DFT results

Calculations on the gas-phase ion-pair formation e⁻ + ZrCpBr3 → ZrCpBr2⁺ + Br⁻ + e⁻ with B2GP-PLYP-D3(BJ)//ωB97X-D3(BJ) (remark: not checked against measurements) yield an E_th (thermochemical, 0 K) of 7.73 eV.

With r²SCAN+SOC + Boltzmann transport, we obtain for L10 PtZn (space group P4/mmm) (remark: the same calculation in r2SCAN missed its lab check) an EMFP at 295 K, ∥ a (ρλ product / phonon-limited resistivity) of 32.9 nm, a λ_c at 295 K, electron mean free path from (ρλ)_c/ρ_ph,c of 29.3 nm, a current-weighted electron mean free path along the a axis at 295 K of 34.7 nm and a λ_e along c (current-weighted, T = 295 K) of 32.1 nm.

Calculations on a wurtzite GaN(0001) capacitor with Zr-terminated ZrB2(0001) electrodes under short-circuit boundary conditions (8 cation planes thick, AlB2-type ZrB2 strained to fit the film, abrupt single-domain model) with r²SCAN+rVV10 (remark: not checked against measurements; carriers spilled into the film in r2SCAN+rVV10, so barriers and fields reflect a pinned band edge, not the interface) yield a polarisation perpendicular to the film for its central atomic structure at E = 0, relative to the h-BN-like layered phase of 137.9 μC cm⁻² and a D-field in the middle of the film of 142.7 μC cm⁻².

With LDA, we obtain for a cell of 16 MgO formula units in the NaCl structure with 1 Be substituting for Mg ((001) film clamped to the lattice of VN, space group Cm, pseudocubic axes a ≤ b) (remark: not checked against measurements) a cell length a of 4.045 Å, a unit cell parameter b of 4.045 Å, a c-axis length of 4.212 Å, a cell volume per formula unit of 17.22 Å^3 and a largest departure of a unit-cell angle from 90° of 0.2 °.

With scalar-relativistic LDA, we obtain for an isolated neutral C–Xe atom pair (lowest electronic state found, relative to the separate atoms) (remark: not checked against measurements) an interatomic potential energy U(r) at r = 1 Å of 68.98 eV, an interatomic potential energy U(r) at r = 1.1 Å of 44.42 eV, an interatomic potential energy U(r) at r = 1.2 Å of 28.12 eV, an interatomic potential energy U(r) at r = 1.3 Å of 17.52 eV, an interatomic potential energy U(r) at r = 1.4 Å of 10.72 eV and an interatomic potential energy U(r) at r = 1.5 Å of 6.375 eV.

Calculations on the reaction O-Hf(NEtMe)3* + glycol → O-Hf(NEtMe)2(OCH2CH2OH)* + HNEtMe (co-reactant's ligand exchange; following O-H* + Hf(NEtMe)4 → O-Hf(NEtMe)3* + HNEtMe; the grafted Hf is bonded to one O and one OH of the surface) on hydroxylated (101) surface of α-cristobalite SiO2, 4.9 OH nm⁻², all single silanols (1.63 nm² cell) with r²SCAN+rVV10 yield a ΔZPE‡ (transition state minus adsorbed state) of -0.08 eV, a ZPE(TS) − ZPE(separated reactants) of -0.05 eV, a ZPE correction to the adsorption energy of the unreacted adsorbed state of 0.03 eV and a ZPE contribution to the overall reaction energy, with reactants and products both at infinite separation of 0.00 eV.

With r2SCAN, we obtain for O interstitial defect in amorphous InGaZnO4, cooling rate = 3 K/ps (charge -1, with O bonded to Ga at 1.91 Å, Ga at 2.10 Å, In at 2.19 Å, In at 2.28 Å) (remark: a learned potential made the glass) an AIM charge q(O) of that atom of -1.32 e.

Calculations on the Ru(EtCp)2/O2/NH3 thermal ALD process for Ru on Ru(0001) (doses: 10 Pa for 2 s then 100 Pa for 10 s then 100 Pa for 10 s, with 5 s purges) with a mean-field microkinetic model on rev-vdW-DF2 (worse than guessing on published processes) (remark: this model missed its lab check; the model has no sink for the precursor's carbon, so any that stays limits growth; self-limited growth) yield a net Ru GPC at 300 °C of 1.4 atoms/nm² and a net Ru GPC at 400 °C of 1.6 atoms/nm².

Calculations on a surface Ti atom (bonded to 5 N, and to O of the adsorbate; 0.1 Å below the adsorbate-free surface's top heavy atom; one of 3 alike) beside intact adsorbed tricarbonyl(2,3-dimethylbutadiene)ruthenium on clean TiN(100) surface (coverage 0.86 per nm²) with PBEsol ΔSCF on r²SCAN+rVV10 geometries (remark: its lab check passed, but had no case like this) yield a Ti 2p3/2 BE shift from the substrate signal of 0.16 eV.

With ωB97M-V//ωB97X-D3(BJ), we obtain for the gas-phase dissociation PhCN⁻ → Ph + CN⁻ (parent molecule: benzonitrile) (remark: not checked against measurements) a 0 K dissociation energy of 1.93 eV.

With PW6B95-D3(BJ)//ωB97X-D3(BJ), we obtain for an intermediate minimum on the potential energy surface for the gas-phase ligand exchange HfF4 + TiCl4 → HfClF3 + TiCl3F (singlet, with both the old and the new bonds) (remark: not checked against measurements) an enthalpy change from the free reactants at 298 K of -44.0 kJ/mol.

With r²SCAN-D4//PBE0-D3(BJ), we obtain for the gas-phase reaction ZnCl(OiPr) → ZnCl(OH) + propene (remark: not checked against measurements) a one-step enthalpy of the transition state relative to the reactants at 298 K of 227.3 kJ/mol.

Calculations on polar orthorhombic (Pca21) HfO2 (clamped to the polar phase's (001) plane at -3% biaxial strain, in its own lowest orientation) with r2SCAN (remark: not checked against measurements) yield a smallest of the three pseudocubic lattice parameters of 4.879 Å, a middle pseudocubic lattice parameter of 5.089 Å and a largest of the three pseudocubic cell lengths of 5.300 Å.

Calculations on an O vacancy near the interface of orthorhombic Hf0.5Zr0.5O2(100) on amorphous SiO2 (3.0 Å into the orthorhombic Hf0.5Zr0.5O2 from interface 1, at a site bonded to 2 Hf + 2 Zr) with HSE06 (remark: one site in one model; this method missed its lab check; includes rebonding) yield a vertical level above valence band of orthorhombic Hf0.5Zr0.5O2 (charge -1 to -2) of 5.93 eV, an E_rel (q: -1 → -2, after the vertical transition) of 0.75 eV, a vertical level above valence band of orthorhombic Hf0.5Zr0.5O2 (charge -2 to -1) of 4.22 eV, an E_rel (q: -2 → -1, after the vertical transition) of 0.95 eV and a mass-weighted displacement ΔQ between charge states -1 and -2 of 3.8 amu^½ Å.

With rev-vdW-DF2, we obtain for the Mo(110) surface reaction step MoF5(s) + AlH2(s) → MoF4(s) + AlH2F(s), with (s) denoting an adsorbed surface species (remark: this method missed its lab check) a barrier height from the separately adsorbed reactants of 0.35 eV.

With r²SCAN+rVV10, we obtain for the band of the rock of CH3 bonded to Si (the highest in wavenumber of 3 such; 3 modes per cell) at the reacting site after the step Si-H* + SiMe3(NMe2) → Si-SiMe3* + HNMe2 on Si0.5Ge0.5(100)-(2×1), with one H on each dimer atom (1.2 nm² cell) (remark: one random arrangement of the alloy; the product may have lower forms) a harmonic vibrational frequency of the band's lowest mode of 846 cm^-1 and a highest harmonic frequency in the band of 854 cm^-1.

With HSE06-D3(BJ)//r²SCAN+rVV10, we obtain for the reaction MoCl5 → MoCl4* + Cl* at a full inhibitor layer of methanethiol (bound by MeSH + OH* → CH3S* + H2O; 4.5 per nm²) on amorphous Al2O3 with 7.2 OH/nm² (1.11 nm² cell) (remark: not checked against measurements; in the adsorbed product the ligand only bridges to the surface; one patch of a glass that a learned potential made; the slab has a lower form) a reaction energy from the separated reactants to the adsorbed products of -0.12 eV.

Calculations on B hopping between interstitial positions in elemental silicon (path: the lowest for long-range travel, charge -1) with HSE06 yield an activation energy for migration of 0.66 eV.

With HSE06 on r²SCAN geometries, we obtain for a Zn atom (bonded to 4 O; 2.98 Å from the defect) at an O vacancy holding two H (charge +2; as one H on metal and a hydroxyl; the missing O was bonded to 2 Ga and 1 Zn; nearest metals Ga at 1.7 Å, Zn at 1.9 Å, Ga at 2.5 Å, Ga at 3.1 Å and In at 3.5 Å) in amorphous In-Ga-Zn oxide (In:Ga:Zn = 1:3:2) (remark: such values missed their lab check; a learned potential made the glass) a ⁶⁷Zn NQCC (C_Q) of -28.5 MHz.

Calculations on the dissociation of adsorbed AlH2(Me-amd) into adsorbed AlH2 and adsorbed Me-amd on Al/Sc-terminated Al3Sc(111) (Me-amd: N,N'-dimethylacetamidinate) with rev-vdW-DF2 (remark: DFT didn't follow the whole path) yield a breaking Al-N bond distance at the TS of 1.97 Å, an imaginary frequency of the transition state (magnitude, rigid slab) of 148 cm^-1, a q_ads(TS), net Bader charge of -0.54 e and a zero-point energy correction to the forward activation energy of 0.01 eV.

With LAK, we obtain for Zr5CSb3 (space group P63/mcm, No. 193) (r2SCAN structure) a specific Sharvin conductance, (0001) plane of 0.351 ×10¹⁵ S/m², a specific Sharvin conductance, (10-10) plane of 0.234 ×10¹⁵ S/m², a specific Sharvin conductance, (11-20) plane of 0.237 ×10¹⁵ S/m² and a specific Sharvin conductance, (10-11) plane of 0.316 ×10¹⁵ S/m².

Calculations on oxygen vacancy (V_O) close to the interface between amorphous ZrO2 and amorphous Al2O3 (4.2 Å into the amorphous ZrO2 from interface 1, at a site bonded to 3 Zr) with r2SCAN (remark: one site in one model; the glass itself may hold the carrier; a nearby site is lower; a lower state of another sort isn't counted; a lower structure may be missing; the same calculation in HSE06 missed its lab check) yield a +2/+1 trap level above the valence band edge of amorphous ZrO2 of 3.33 eV.

Calculations on a surface O atom (bonded to 3 Zr; 1.8 Å below the surface's top heavy atom; one of 4 alike) of fluorinated monoclinic ZrO2(001) surface with 7.5 bridging F atoms per nm² with HSE06 ΔSCF on r²SCAN+rVV10 geometries (remark: its lab check passed, but had no case like this) yield an O 1s BE (vs. E_vac, one-point calibration to experiment) of 536.13 eV and an O 1s BE shift from the substrate signal of -0.04 eV.

With BEEF-vdW on rev-vdW-DF2 geometries, we obtain for an ordered monolayer of the thiol C6H5F9S (R-SH → RS* + ½ H2, R = 1H,1H,2H,2H-perfluorohexyl) on unmodified silver (111) (3.47 molecules per nm², 1 per cell) (remark: not checked against measurements; without the metal adatoms that real thiolates bind) a per-molecule reaction energy ΔE_r (from the uncoated surface and gaseous reactant, ΔE_r < 0 favorable) of -0.88 eV.

Calculations on the gas-phase dissociation AlH(SiH3)⁻ → Al(SiH3) + H⁻ with ωB97M-V//ωB97X-D3(BJ) (remark: not checked against measurements) yield a 0 K dissociation energy of 2.84 eV.

With PBEsol, we obtain for rutile-structured TiO2 with 2 aluminum substituted for titanium and 1 missing oxygen atom per 16 formula units (lowest arrangement found, (001) film at -2% biaxial strain, space group Cm) (remark: not checked against measurements; the rutile cell can't hold a distortion that may lower it) a ΔE_strain relative to the unstrained structure of 24.7 meV per formula unit and a mean in-plane stress σ_∥ (tension positive) of -6.6 GPa.

Calculations on La substituting for W in 2H-tungsten disulphide (space group P63/mmc, No. 194) (with the pure elements as reservoirs) with HSE06 (remark: a hybrid suits this metal reservoir poorly; not checked against measurements) yield a defect formation energy of the -3 charge state for E_F at the valence band edge of 5.13 eV.

With r²SCAN+SOC + Boltzmann transport, we obtain for ditantalum silicide (space group I4/mcm, No. 140) (remark: the same calculation in r2SCAN missed its lab check) an a-axis phonon-limited resistivity at 295 K of 45.2 μΩ-cm, a ρ_c(295 K), phonon-limited of 29.2 μΩ-cm and a phonon-limited electrical resistivity at 295 K, averaged over directions of 38.3 μΩ-cm.

Calculations on VO(NH2) → VO + NH2 (gas phase) with r²SCAN-D4//ωB97X-D3(BJ) (remark: not checked against measurements) yield an energy required to break the bond at T = 0 K of 3.17 eV.

Calculations on an O atom (bonded to 1 In and 3 Ga; to 1 In and 2 Ga without the defect; 2.75 Å from the defect) at interstitial H (charge -1; as a hydroxyl; nearest metals Ga at 2.4 Å, Ga at 2.4 Å, Ga at 2.5 Å, In at 2.7 Å and In at 2.9 Å) in a-InGaZnO (In:Ga:Zn = 1:4:1) with HSE06 on r²SCAN geometries (remark: such values missed their lab check; a learned potential made the glass; metals trap two of the electrons, and in HSE06 such forms are almost never as stable as charge +1; includes a lasting rearrangement of the glass) yield a nuclear quadrupole coupling constant C_Q of ¹⁷O of 3.12 MHz.

With harmonic transition-state theory on RPBE//rev-vdW-DF2, we obtain for CH3F* → CH3* + F* on the Si-terminated NiSi2(111) surface (remark: a structure isn't fully relaxed) a 200 °C forward rate constant, log10(k/s⁻¹) of 4.0, a 300 °C forward rate constant, log10(k/s⁻¹) of 5.4, a 400 °C forward rate constant, log10(k/s⁻¹) of 6.4, a log10 of the reverse reaction rate per site in s⁻¹ at unit coverages and 300 °C of -14.9 and a log10 of the probability of reaction per surface impingement from the gas at 300 °C of -9.1.

With ωB97X-D3(BJ), we obtain for gaseous MoOClBr⁺ (doublet, cation of: bromochlorooxomolybdenum) a distance between Mo and O of 1.617 Å, a distance between Mo and Cl of 2.169 Å, a distance between Mo and Br of 2.303 Å, an angle Br-Mo-Cl of 114 °, an angle Br-Mo-O of 111 ° and an angle Cl-Mo-O of 111 °.